Compound	Case	Theory	Remark	Result
decomposition of surface-bound CH<sub>3</sub>OH to surface-bound CH<sub>3</sub>O and H on Ru(10-15) with 5.9 coadsorbed C<sub>2</sub>H<sub>5</sub> per nm²	1.35 nm² cell	rev-vdW-DF2	this method missed its lab check on clean surfaces' barriers; the layer rearranges into a higher form than its reference, and a lower one may exist; the layer rearranges into a lower form than its reference; the layer has a lower arrangement that the search missed; the search may have missed a lower arrangement of the layer	reverse activation barrier from the separately adsorbed products 1.00 eV
SiHCl<sub>3</sub>* → SiHCl<sub>2</sub>* + Cl* elementary reaction on Si-terminated Mo<sub>3</sub>Si ((110) facet) with an Cl precoverage of 8.9 per nm²	1.35 nm² cell	r2SCAN+rVV10//rev-vdW-DF2	the same calculation in rev-vdW-DF2 missed its lab check on clean surfaces' barriers; the layer rearranges into a higher form than its reference, and a lower one may exist; the saddle has no imaginary mode on a rigid slab; the surface itself rearranges; DFT didn't follow the whole path; the saddle is mainly another motion than the bond's breaking	reverse activation barrier from the separately adsorbed products 1.38 eV
step SiH<sub>3</sub>CH<sub>3</sub>* → CH<sub>3</sub>* + SiH<sub>3</sub>* on the (100) surface of CoSi, Co/Si-terminated, precovered with 0.6 iPr-dad per nm²	1.56 nm² cell, iPr-dad: 1,4-diisopropyl-1,4-diazabutadiene	RPBE//rev-vdW-DF2	the barrier may be too high, as the path starts above the reactants' lowest state	reverse activation barrier from the separately adsorbed products 1.20 eV; energy of the transition state relative to the gas-phase reactant 0.78 eV
HCOOH* → HCO* + OH* on (CH<sub>3</sub>)<sub>3</sub>CN-precovered Mo(321) (3.0 (CH<sub>3</sub>)<sub>3</sub>CN/nm²)	1.67 nm² cell	rev-vdW-DF2	this method missed its lab check on clean surfaces' barriers; the layer has a lower arrangement that the search missed; counts from the reactant's rearranged layer; the top may be too high, as its layer is in a higher form than the reactant's; the search may have missed a lower arrangement of the layer	reverse activation barrier from the separately adsorbed products 2.21 eV
reaction NH<sub>3</sub>* + F* → NH<sub>2</sub>* + HF* on Ir(211) precovered with 12.8 F per nm²	1.09 nm² cell	RPBE//rev-vdW-DF2	the layer rearranges into a higher form than its reference, and a lower one may exist; an adsorbed state may be short-lived	reverse activation barrier from the separately adsorbed products 0.38 eV